{"formula": "initially bare Al(110), after adsorbing 17.8 S per nm²", "case": "0.90 nm² cell", "xc": "r2SCAN+rVV10", "remark": "a rebuilt layer, which a real surface needn't reach; from a provisional projection", "mean ICOHP of the intact Al–Al back bonds before modification, for surface Al bonded to 1 S of the added atoms [eV]": -1.73, "final-state average ICOHP of the unbroken back bonds to Al of surface Al atoms having 1 added S neighbours [eV]": -1.93}